{"compound": "titanium aluminum nitride (TiAlN2)", "space_group": "I4_1/amd", "system": "I_i, another low site, I takes a site of N and pushes that atom out, I next to 3 Al and 3 Ti and 11 N, host N displaced off the lattice sites, 0.10 Å from the nearest ideal N site", "method": "DFT (r2SCAN)", "Bader charge of I [e]": -0.83, "Bader volume of I [Å³]": 20.4}
{"compound": "Ir-Al compound IrAl", "space_group": "Pm-3m", "system": "I_i, most stable site, I next to 2 Al and 4 Ir, host Al displaced off the lattice sites", "method": "DFT (r2SCAN)", "remark": "the real crystal is probably full of vacancies, unlike this ideal one", "Bader charge of I [e]": -0.36, "Bader volume of I [Å³]": 18.5}